Within GGA-PBEsol, Mn diffusion along the coincidence interface of Cu(111) with bcc Ta(110) (14:10 interface supercell, azimuthal rotation 10.2°, misfit strain of 3.1% and -2.7% taken up by Ta) (remark: the same calculation in r2SCAN missed its lab check; an idealized interface) is found to have an energy of substitutional Mn relative to the lowest-energy Mn configuration there of 0.00 eV, an energy of substitutional Mn paired with an Cu-site vacancy, relative to the lowest-energy Mn state there of 0.58 eV and a relative energy of the Mn interstitial or interstitialcy, referenced to the most stable Mn state there of 1.74 eV. Within RPBE+D4, Mn diffusion along the coherent interface of Cu(111) with two sheets of h-BN (1:1 lattice match, 0° rotation, strains of 0.7% and 0.7% in BN) (remark: the same calculation in r2SCAN missed its lab check; an idealized interface) is found to have an energy of substitutional Mn relative to the lowest-energy Mn configuration there of 0.00 eV, an energy of substitutional Mn paired with an Cu-site vacancy, relative to the lowest-energy Mn state there of 1.15 eV and a relative energy of the Mn interstitial or interstitialcy, referenced to the most stable Mn state there of 1.45 eV.